DFT results

With DD-PBE0 on HSE06 geometries, we obtain for a vacancy–Mg defect pair (VGa–MgGa) in GaN (charge -1, spin 3/2, about C1 symmetry, nucleus: Ga with 4 N at 1.93 to 1.95 Å, 5.15 Å from the atom with the most spin) (remark: the sign means little, as η is near 1) a quadrupole coupling eQVzz/h of ⁶⁹Ga of -8.54 MHz.

With r2SCAN on HSE06 geometries, we obtain for a Ni atom occupying a Ga lattice site (NiGa) in β-Ga<sub>2</sub>O<sub>3</sub> (C2/m, No. 12) (charge -1, spin 1, on the Ga site with 6 O at a mean 2.00 Å, about Cs symmetry, nucleus: Ga with 6 O at 1.95 to 2.09 Å, 3.06 Å from the atom with the most spin, mean of 2 alike) a quadrupole coupling eQVzz/h of ⁶⁹Ga of 12.0 MHz and a net spin on the atom (in its Voronoi cell) of -0.001 electrons.

With DD-PBE0 on HSE06 geometries, we obtain for Zn on the Ga site (ZnGa) in InGaZnO<sub>4</sub> (P2/m, No. 10) (Ga and Zn ordered in rows, charge +1, spin 1, about Cs symmetry, nucleus: Ga with 5 O at 1.85 to 2.15 Å, 1.93 Å from the atom with the most spin, mean of 2 alike) (remark: the sign means little, as η is near 1) a quadrupole coupling eQVzz/h of ⁶⁹Ga of 18.4 MHz.